We ran DFT (r2SCAN) on Sc2SnO2 [I4/mmm] and found that its density of states within about 0.4 eV of the Fermi energy is 0.142 states/eV per atom.
When the point defect Ni(Ru) in Mg3Ru2Ga3 [P-62m] (1-in-6 replacement) is calculated with r2SCAN+rVV10, the density of states within about 0.4 eV of the Fermi energy is 0.455 states/eV per atom.
When Ba4CuPt7 [C222_1] (mid pair) is calculated with DFT (r2SCAN), the density of states within about 0.4 eV of the Fermi energy is 0.417 states/eV per atom and the E_int of the pair (< 0 for attraction) is 0.009 eV.
We ran TM on the neutral point defect v(Ba) in BaFeCoP2 [I-4m2] (supercell size: 25 atoms) and found that its density of states within about 0.4 eV of the Fermi energy is 0.425 states/eV per atom.
We ran DFT-PBEsol on the point defect Ag(Au) in BaAu4Bi [F-43m] (1-in-16 replacement) and found that its density of states within about 0.4 eV of the Fermi energy is 0.315 states/eV per atom.
We ran optB88-vdW on 1T'-TaTe2 [C2/m] (remark: doubtful: a reported test of magnetic order or of stability may not show what is said of it) and found that its density of states within about 0.4 eV of the Fermi energy is 0.408 states/eV per atom.
We ran hybrid DFT (HSE06) on Y3Rh9Sn3Si2 [P-62m] and found that its density of states within about 0.4 eV of the Fermi energy is 0.188 states/eV per atom.
When Hf substituting for Sr in SrZn4Ge3 [P4/mmm] (25% Hf) is calculated with r2SCAN+rVV10+SOC, the density of states within about 0.4 eV of the Fermi energy is 0.231 states/eV per atom.
When CrPdAs [Pnma] is calculated with r2SCAN-L, the density of states within about 0.4 eV of the Fermi energy is 0.365 states/eV per atom, the electron spin polarization in an energy window around EF is 36.19 % and the largest atomic spin magnetic moment is 3.349 Bohr magnetons.
When LaYAuZn [F-43m] is calculated with optB88-vdW, the density of states within about 0.4 eV of the Fermi energy is 0.958 states/eV per atom.
When Fe substituting for Cu (site 1 of 2) in AgCu6In [P-6m2] (1 in 18) is calculated with HSE12, the density of states within about 0.4 eV of the Fermi energy is 0.196 states/eV per atom, the electron spin polarization in an energy window around EF is -7.81 %, the total spin moment ms of the cell is 3.482 Bohr magnetons and the largest atomic spin magnetic moment is 3.546 Bohr magnetons.
When SrNi2Ga2 [Cmme] is calculated with DFT (r2SCAN), the density of states within about 0.4 eV of the Fermi energy is 0.585 states/eV per atom.
We ran r2SCAN+D3(BJ) on the point defect Sb(Te) in ordered HfSe1.5Te0.5 [C2/m] (1-in-4 replacement) and found that its density of states within about 0.4 eV of the Fermi energy is 0.160 states/eV per atom.
When the point defect W(Ag) in phi-AgIn2 (1-in-8 replacement) is calculated with DFT-PBEsol, the density of states within about 0.4 eV of the Fermi energy is 0.486 states/eV per atom.
We ran OFR2 on TlIn3Cu2Cl4Br4 [Amm2] and found that its density of states within about 0.4 eV of the Fermi energy is 0.460 states/eV per atom.
We ran HSE06+D3(BJ) on Cl substituting for Te (site 1 of 5) in Hf3ZrSe3Te5 [P3m1] (1 in 20) and found that its density of states within about 0.4 eV of the Fermi energy is 0.195 states/eV per atom.